First-principles data

Calculations on beta-MoSi2 [P6222] (+0.8% uniaxial strain along [1-100]) with PBEsol yield a softest optical mode frequency at q = 0 (negative if unstable) of 192.8 cm⁻¹.
With PET-OMat-S (machine-learned potential), we obtain for Ta5VC2N4 [Cm, #8] a softest optical mode frequency at q = 0 (negative if unstable) of 130.3 cm⁻¹.
Calculations on TiMo3N4 [P-6m2, #187] with PET-MAD-S 1.6 (machine-learned potential) yield a softest optical mode frequency at q = 0 (negative if unstable) of 113.8 cm⁻¹.
With r2SCAN, we obtain for InGa2Al3N6 [P3m1] (-2.4% biaxial strain in the (10-10) plane, other dimensions held) a softest optical mode frequency at q = 0 (negative if unstable) of 66.15 cm⁻¹, an ε_∞ (isotropic average) of 4.926 and a static refractive index n(0) averaged over directions of 2.220.